First-principles data

ScRhB (Pmma, No. 51) | r2SCAN meta-GGA | G: 100 GPa | elastic modulus (E): 253 GPa
Na4MgWO6 (C2/m) | r2SCAN+rVV10 | G: 66 GPa | elastic modulus (E): 160 GPa
In4Ga3P3Se6 (F222, No. 22) | r2SCAN+rVV10 | G: 26 GPa | elastic modulus (E): 66 GPa
ScZrS2 (R-3m) | r2SCAN+rVV10 | G: 62 GPa | elastic modulus (E): 160 GPa
Mn2FeAlO6 (R3, No. 146) | r2SCAN+U | G: 92 GPa | elastic modulus (E): 240 GPa
rock-salt ScSb (Fm-3m) | DFT (PBEsol) | G: 38 GPa | elastic modulus (E): 96 GPa
Cu3AlO6 (R3, No. 146) | r2SCAN meta-GGA | G: 110 GPa | elastic modulus (E): 282 GPa
KMnFe4O8 (P21/c, No. 14) | r2SCAN+U | G: 47 GPa | elastic modulus (E): 126 GPa